Computed values

With DFT-PBEsol, we obtain for orthorhombic ZnCu2La2 [Immm, orthorhombic] a formation energy of -0.20 eV per atom.
Calculations on BaCu4P2 [Cmmm] with DFT-r2SCAN yield a density of states within about 0.2 eV of the Fermi level of 0.353 states/eV per atom.